Computed values

crystal	space group	case	functional	result
RbTaTeO₆	Imma, orthorhombic	elements: metals	r²SCAN	lowest antisite pair formation energy 0.15 eV
VAlGe	Fdd2, orthorhombic	-	r2SCAN+rVV10	formation energy per atom -0.3 eV atom⁻¹
Li₄BaSrCaSi₂N₆	C2, monoclinic	-	HSE06	calculated energy band gap 3.2 eV
Cs₂SnTe₃	C2/m, monoclinic	-	HSE06+D3	calculated energy band gap 1.6 eV
Na₆Ca₄(O₂)(SO₄)₆	P3, trigonal	-	derived from HSE06, and from the study of self-trapping (r2SCAN, with the carrier's self-interaction removed)	calculated E_g − STH level depth 2.08 eV
(100) Y₅Pt₂In₄ surface	Pbam, orthorhombic	-	r²SCAN	surface formation energy 1.2 J/m^2
LaMoSbO6	P-1	-	r²SCAN	shear modulus 45 GPa; modulus of elasticity 114 GPa
MgBeSi2N4	Pc	-	r²SCAN	mean atomic volume 9 A^3/atom
Zr3Ta8C7	P-3m1	-	r²SCAN	energy relative to the most stable decomposition products 15 meV/atom; crystal binding energy relative to isolated atoms 8.23 eV atom⁻¹; electronic DOS g(E_F) 0.22 per eV per atom
Ta₅WSb₂	P4/mmm, tetragonal	-	r²SCAN	mean atomic volume 18 A^3/atom
Sc₄Sn₃O₁₂	P1̄, triclinic	-	HSE06	calculated energy band gap 4.9 eV
(110) chalcopyrite CuBS₂ surface	-	-	r2SCAN+rVV10	VBM depth below vacuum 5.6 eV
CsPd6S2	P-3	-	r²SCAN	shear modulus 17 GPa; modulus of elasticity 45 GPa
Hf₆NTe₂	P2₁, monoclinic	-	r²SCAN	shear modulus 29 GPa; modulus of elasticity 75 GPa
Li₂In₅As₃Te₄	Cmc2₁, orthorhombic	-	HSE06	calculated direct band gap 1.09 eV; calculated band gap in the presence of spin-orbit coupling 0.90 eV
Sc₂RuPd	Pmma, orthorhombic	-	r²SCAN	mean atomic volume 17 A^3/atom